First-principles data

| crystal | symmetry | theory | result |
|---|---|---|---|
| AgTe2O6 | P-31m | r2SCAN meta-GGA | electric field gradient Vzz at Ag -1.70 ×10²¹ V/m²; Ag-site field-gradient asymmetry parameter 0.00; electric field gradient Vzz at Te 4.87 ×10²¹ V/m²; Te-site field-gradient asymmetry parameter 0.00; electric field gradient Vzz at O 12.9 ×10²¹ V/m²; O-site field-gradient asymmetry parameter 0.74 |
| rhombohedral BiLuO3 | R-3 | r2SCAN meta-GGA | G 45.6 GPa; modulus of elasticity 118 GPa; ν 0.29; mass per unit volume 9.64 g/cc; B 86.1 GPa; universal anisotropy factor AU 0.74 |
| Y2Zr5Ir3 | Cmc21 | r2SCAN meta-GGA | E_f -0.69 eV/atom |
| monoclinic CuPd6Ba2Si | C2/m | r2SCAN meta-GGA | number of electrons in occupied 5p states per Ba atom 6.0; EF-referenced center of mass of the occupied Ba 5p partial DOS -13.27 eV; number of electrons in occupied 4d states per Pd atom 9.5; EF-referenced center of mass of the occupied Pd 4d partial DOS -2.70 eV; number of electrons in occupied 3d states per Cu atom 9.8; EF-referenced center of mass of the occupied Cu 3d partial DOS -2.35 eV |
| C10H10Cl2CoN2O2 | C2/c | HSE06 hybrid DFT | calculated min. direct gap 4.02 eV |
| NbFeCo | Imma | r2SCAN meta-GGA | electronic density of states at the Fermi level N(EF) 0.82 per eV per atom |
| C12H12ClNO3 | P-1 | r2SCAN+rVV10 | effective electron mass at 7° to the ab-plane normal 1.6 m₀; electron effective mass at 6° from the b axis 5.3 m₀; effective electron mass at 3° to the a* axis 22 m₀ |
| orthorhombic NpAgCsS3 | Cmcm | r2SCAN+rVV10 | avg. Bader charge (Cs) 0.82 e; avg. Bader charge (Ag) 0.29 e; avg. Bader charge (Np) 2.01 e; avg. Bader charge (S) -1.04 e |
| monoclinic In2CeLiCl6 | C2/m | r2SCAN+U shifted to the HSE06 gap | index of refraction along b at a wavelength of 589 nm 1.86; 589 nm refractive index along an indicatrix axis inclined at 8° to a 1.87; refractive index at 589 nm nearly normal to the ab plane 1.88 |
| rhombohedral IrSc6O12 | R-3 | r2SCAN meta-GGA | total magnetic moment per atom 0.00 μB/atom |
| orthorhombic Zn6Ca3Ge5 | Pmmn | r2SCAN meta-GGA | avg. Bader charge (Ca) 1.39 e; avg. Bader charge (Zn) 0.04 e; avg. Bader charge (Ge) -0.88 e |
| Sc3Re2Si4 | C2/c | r2SCAN meta-GGA | Sc 3d projected DOS at the Fermi level (states/eV per Sc atom) 0.49; Re 5d projected DOS at the Fermi level (states/eV per Re atom) 0.75; Si 3p projected DOS at the Fermi level (states/eV per Si atom) 0.14 |
| tetragonal Cu3Y4Sb8 | I-42m | r2SCAN meta-GGA | density of states at the Fermi level with spin-orbit coupling 0.26 per eV per atom |
| Ba6Au2Al | Fmmm | r2SCAN+rVV10 | compression modulus 18 GPa |
| monoclinic AuAg2SrBr8 | P2/m | r2SCAN+rVV10 | total magnetic moment per atom 0.08 μB/atom |
| tetragonal Zn2NbTi | P4/mmm | r2SCAN meta-GGA | perceptual lightness L* 76; a* value 0.00; b* value -1; C* 1 |